Calculated properties

With DFT (r2SCAN), we obtain for Au3Ag5 (space group I-4m2) a volume of 17 Å^3/atom. With DFT (PBEsol), we obtain for monoclinic Cs4PtO4 (cesium platinum oxide) (space group C2/m, no. 12) an E_form of -1.1 eV/atom. With hybrid DFT (HSE06), we obtain for the (001) surface of orthorhombic C4 O1 Ti5 (space group Immm, no. 71) (22.8 Å thick layer) (remark: doubtful: it includes the strain energy of another functional's geometry) a surface energy γ of 3.7 J m-2. With SevenNet-l3i5 (machine-learned potential), we obtain for monoclinic Pd4 Pt1 Ru1 Sc8 Zn2 (space group C2/m, no. 12) a volume of 18 Å^3/atom. Calculations on a film with its surfaces parallel to the (001) planes of Ta-W compound Ta2W (thickness ≈ 10 Å) with HSEsol yield a computed E_gap of 0.0 eV. Calculations on a vanadium dopant on a Cr site in orthorhombic Mg-Cr-Pd compound MgCrPd6 (space group Pmmm, no. 47) (1/4 substitution) with BEEF-vdW (remark: doubtful) yield a net magnetic moment of the simulation cell (spin only) of 1.953 μ_B. Calculations on CsK2Cl3 (space group Immm) with DFT (PBEsol) yield an electron band mass of 0.43 m₀. Calculations on WMo10 (space group C2/m) with MACE-MPA-0 (machine-learned potential) yield a bulk modulus B0 of 314 GPa. With r²SCAN+D4, we obtain for the (11-20) surface of CuInO3 (space group R3m) (5.1 Å film) (remark: doubtful: the reference from which the result counts may be unsound) a surface energy γ of 1.3 J m-2. Calculations on monoclinic Ge1 Se12 Sn5 (space group C2, no. 5) with PET-OMat-S+D3(BJ) (machine-learned potential) yield a volume of 33 Å^3/atom. Calculations on a P dopant on a Te site in monoclinic Cs2PbTe2 (cesium lead telluride) (space group C2/c, no. 15) (1/12 substitution) with DFT (r2SCAN) yield a substitution energy of 2.1 eV. With r²SCAN+D3(BJ), we obtain for the (11-20) surface of 2H-YCuO2 (3.5 Å thick layer) (remark: doubtful: it includes the strain energy of another functional's geometry) a surface energy γ of 1.1 J m-2. Calculations on a neutral C vacancy (site 6 of 7) in monoclinic C7 Si5 (space group Pm, no. 6) (24-site supercell, μ_Si at the Si-rich limit) with hybrid DFT (HSE06) (remark: doubtful: it includes the strain energy of another functional's geometry) yield a defect formation energy of 2.4 eV. With DFT (PBEsol), we obtain for the (001) surface of tetragonal Si1 Sn1 (space group P4_322, no. 95) (H-capped slab of thickness 7.4 Å) a computed E_gap of 1.6 eV. With hybrid DFT (HSE06), we obtain for monoclinic NaMg15C24 (sodium magnesium carbide) (space group Cm, no. 8) (remark: doubtful: the k-mesh, or the interpolation on it, may be too coarse) a maximum local spin moment of 0.028 μ_B. With DFT (PBEsol), we obtain for Ir2W2PO9 (space group Pm) (middle pair) a D(E) averaged from about 0.4 eV below to about 0.4 eV above EF of 0.299 states/eV per atom.